Formula & Space group & Theory & Result \\
\hline
LiRuF6 & R-3, rhombohedral & SevenNet-l3i5 (machine-learned potential) & ΔHf -2.1 eV per atom \\
TiAgZnIn & P4mm, tetragonal & HSE & ΔHf -0.1 eV per atom \\
ScAgS2 & P-3m1, trigonal & LDA & average electron effective mass 0.29 m0 \\
Mg2CdSnS4 & R3m, rhombohedral & PET-MAD-S 1.6 (machine-learned potential) & ΔHf -1.1 eV per atom \\